First-principles data

MACE-MPA-0+D3(BJ) (machine-learned potential) gives Cu2HfSe3 [P21/m] a shear modulus (Hill average) of 20.21 GPa, a Young's modulus (Hill average) of 50.97 GPa and a Poisson's ratio (Hill average) of 0.261.
MACE-MPA-0 (machine-learned potential) predicts that rhombohedral Cr7FeMn3Si5 [R3m, no. 160] has a shear modulus (Hill average) of 65.92 GPa, a Young's modulus (Hill average) of 173.3 GPa, a highest zone-centre vibration of the computed cell of 366.0 cm⁻¹, a Poisson's ratio (Hill average) of 0.315, a longitudinal speed of sound in a polycrystal of 6.040 km/s and a transverse speed of sound in a polycrystal of 3.141 km/s.
SevenNet-l3i5 (machine-learned potential) gives hexagonal Fe3GaTa2 [P63/mmc, no. 194] a shear modulus (Hill average) of 48.61 GPa, a Young's modulus (Hill average) of 133.8 GPa, an elastic constant C11 of 277.9 GPa, an elastic constant C12 of 146.2 GPa, an elastic constant C13 of 123.4 GPa and an elastic constant C33 of 274.4 GPa.
PET-OMat-S (machine-learned potential) gives CdIn4P4Se [R3m] a shear modulus (Hill average) of 27.34 GPa, a Young's modulus (Hill average) of 70.39 GPa, an elastic constant C11 of 97.72 GPa, an elastic constant C12 of 36.45 GPa, an elastic constant C13 of 30.61 GPa and an elastic constant C33 of 106.2 GPa.